Computed values

## Pt3ZrGe2Si2 (Pm, no. 6)
PBEsol results
N(E) within ~0.2 eV of EF: 0.384 states/eV per atom
GH: 46.08 GPa
E_VRH: 125.0 GPa
isotropic Poisson ratio (VRH): 0.356
longitudinal acoustic velocity (polycrystalline average): 4.373 km s⁻¹
polycrystalline transverse sound velocity: 2.068 km s⁻¹

## FeMnSe2 (P-4m2, no. 115), +3% axial strain along [001] at fixed cross-section
LDA results
N(E) within ~0.2 eV of EF: 0.887 states/eV per atom
average electron speed at the Fermi level: 2.356 10⁵ m/s
DOS spin polarization near EF: 5.82 %
largest atomic spin magnetic moment: 1.747 Bohr magnetons

## Au2AgSn4 (R-3m)
r²SCAN results
N(E) within ~0.2 eV of EF: 0.385 states/eV per atom

## TiMoS2Se2 (P3m1), +1.5% uniaxial strain along [11-20]
MGGAC results
N(E) within ~0.2 eV of EF: 0.246 states/eV per atom

## Pd3TeSSe4 (P3m1, no. 156)
MN15-L results
N(E) within ~0.2 eV of EF: 0.409 states/eV per atom

## Ni2AgCu3 (P4/mmm)
r²SCAN results
N(E) within ~0.2 eV of EF: 0.852 states/eV per atom
GH: 36.08 GPa
E_VRH: 100.8 GPa
elastic constant C11: 219.8 GPa
elastic constant C12: 110.9 GPa
elastic constant C13: 161.7 GPa

## Pb2Al3MnY3 (P-62m, no. 189)
optPBE-vdW results
N(E) within ~0.2 eV of EF: 0.673 states/eV per atom
DOS spin polarization near EF: -64.13 %
largest atomic spin magnetic moment: 1.801 Bohr magnetons

## AlIr4Ti5 (P4/mmm, no. 123)
AM05+SOC results
N(E) within ~0.2 eV of EF: 1.107 states/eV per atom